- Ir₂NiTa in Pmma, #51: DFT (r2SCAN) density 18.53 g/cm3, cohesive energy (E_coh) 7.30 eV/atom, density of states at the Fermi energy 0.48 per eV per atom
- NaRbSiF₆ in F4̄3m, #216: DFT (r2SCAN) density 3.16 g/cm3, energy above the lowest-energy combination of other phases 30 meV atom⁻¹, cohesive energy (E_coh) 4.66 eV/atom
- ZrCoAl in Cmcm: DFT (r2SCAN) density 6.30 g/cm3, energy above the lowest-energy combination of other phases 86 meV atom⁻¹, cohesive energy (E_coh) 5.11 eV/atom
- EuLiF₃ in P6₃/mmc, #194: r2SCAN+rVV10 density 4.94 g/cm3, energy above the lowest-energy combination of other phases 114 meV atom⁻¹, cohesive energy (E_coh) 4.99 eV/atom, density of states at the Fermi energy 0.08 per eV per atom